Computed values

1. TlSe-type thallium indium telluride: a thermal average over PBEsol's bands (fitted to HSE06's, with spin-orbit coupling) hole conductivity effective mass (HSE06 bands) 0.399 m₀
2. Cd4BeTe5 in I-4: a thermal average over PBEsol's bands (fitted to HSE06's, with spin-orbit coupling) hole conductivity effective mass (HSE06 bands) 0.559 m₀